Q: What does r²SCAN give for Sr3CaIr8 (space group R3m)?
A: The net magnetization is 0.15 Bohr magnetons per atom.

Task: estimate the r2SCAN+U result for CdPuF5 (space group C2/c, No. 15).
Answer: net magnetization 0.71 Bohr magnetons per atom

Q: What does r²SCAN give for BaCa2 (space group Fd-3m, No. 227)?
A: The net magnetization is 0.00 Bohr magnetons per atom.

Q: What does r²SCAN give for Sc2V3Si4 (space group P41212)?
A: The net magnetization is 0.00 Bohr magnetons per atom.

Q: What does r²SCAN give for TlCrPuO6 (space group P-31c)?
A: The net magnetization is 0.56 Bohr magnetons per atom.

Q: What does r2SCAN+rVV10 give for Rb2Eu2SbAs (space group P4mm)?
A: The net magnetization is 2.33 Bohr magnetons per atom.

Q: What does r²SCAN give for Fe4NiGe2 (space group R-3m)?
A: The net magnetization is 1.47 Bohr magnetons per atom.

Q: What does r²SCAN give for Co3GaAl2 (space group P4/mmm, No. 123)?
A: The net magnetization is 0.00 Bohr magnetons per atom.

Q: What does r²SCAN give for Hf2CoB2 (space group Cmmm)?
A: The net magnetization is 0.24 Bohr magnetons per atom.

Q: What does r2SCAN+rVV10 give for La2CeBr6 (space group C2/m, No. 12)?
A: The net magnetization is 0.44 Bohr magnetons per atom.

Task: estimate the r2SCAN+U result for Mg5CoO6 (space group C2/m, No. 12).
Answer: net magnetization 0.00 Bohr magnetons per atom

Task: estimate the r²SCAN result for Y2ZrInN (space group P4/mmm, No. 123).
Answer: net magnetization 0.00 Bohr magnetons per atom

Task: estimate the r²SCAN result for ZrMn2Pd8 (space group C2/m, No. 12).
Answer: net magnetization 0.00 Bohr magnetons per atom

Task: estimate the r2SCAN+rVV10 result for FeIrSb6 (space group C2/m, No. 12).
Answer: net magnetization 0.00 Bohr magnetons per atom

Task: estimate the r2SCAN+rVV10 result for RbTl2CuCl5 (space group I4/mcm, No. 140).
Answer: net magnetization 0.11 Bohr magnetons per atom

Q: What does r2SCAN+rVV10 give for Cr2GeVTe6 (space group R3)?
A: The net magnetization is 0.74 Bohr magnetons per atom.

Task: estimate the r²SCAN result for NaAmGeO4 (space group Pnma).
Answer: net magnetization 0.86 Bohr magnetons per atom

Task: estimate the r²SCAN result for Mn4Ni4Pt5 (space group I4/m, No. 87).
Answer: net magnetization 0.00 Bohr magnetons per atom

Q: What does r²SCAN give for Pd (space group Fm-3m, No. 225)?
A: The net magnetization is 0.42 Bohr magnetons per atom.

Task: estimate the r2SCAN+rVV10 result for KTcBrCl6 (space group C2).
Answer: net magnetization 0.00 Bohr magnetons per atom

Q: What does r²SCAN give for TiNbFe4 (space group F-43m, No. 216)?
A: The net magnetization is 1.21 Bohr magnetons per atom.

Q: What does r²SCAN give for Sc3Co (space group Immm, No. 71)?
A: The net magnetization is 0.03 Bohr magnetons per atom.

Task: estimate the r²SCAN result for CoNi2 (space group I4/mmm, No. 139).
Answer: net magnetization 1.09 Bohr magnetons per atom

Q: What does r²SCAN give for Fe2CoRuSb8 (space group P2/m, No. 10)?
A: The net magnetization is 0.04 Bohr magnetons per atom.